First-principles data

Calculations on Ga2TiSc in #123 with r2SCAN meta-GGA yield a shortest Ti–Ga bond length of 2.80 Å and a smallest scandium–scandium separation d_min of 2.91 Å.
With r2SCAN+rVV10, we obtain for TlNaCsAs in #44 a shortest Tl–As bond length of 2.80 Å, a shortest Na–As bond length of 2.89 Å and a shortest Cs–As bond length of 3.58 Å.
Calculations on Fe2Cs3Br9 in #194 with r2SCAN+U+rVV10 yield a shortest Fe–Br bond length of 2.45 Å and a shortest Cs–Br bond length of 3.76 Å.
Calculations on Zn3Cu4Ti in #123 with r2SCAN meta-GGA yield a shortest Cu–Zn bond length of 2.54 Å and a shortest Ti–Cu bond length of 2.57 Å.